Simulation summary

The reaction CoCp(CO)2 → Co(C5H5)(CO)* + CO (neutral ligand's displacement) on hydroxylated α-Al2O3(0001), with 15.3 bridging OH per nm² (1.37 nm² cell) was studied in RPBE//r²SCAN+rVV10 (remark: not checked against measurements; a spin crossing wasn't calculated), where its overall barrier (largest rise from any state to a later one, desorption included) equals 2.36 eV.
The etch step (*O)2Si(OH)2 + HF(g) + H2O(g) → (*O)SiF(OH)2 + *OH + H2O(g) (HF breaking the Si-O back bond, with H2O as the proton's relay) on amorphous SiO2 slab with an areal density of 4.1 OH per nm² (at a site where one Si atom starts bonded to O at 1.60, O at 1.63, O at 1.64, O at 1.64 Å, 1.45 nm² cell) was studied in RPBE//r²SCAN+rVV10 (remark: r2SCAN+rVV10 missed its lab check on barriers; a better way to the gas may need less; one patch of a glass that a learned potential made; one site of one small amorphous model; the surface is metastable, as it has a lower form), where its overall barrier (largest rise from any state to a later one, desorption included) equals 1.48 eV.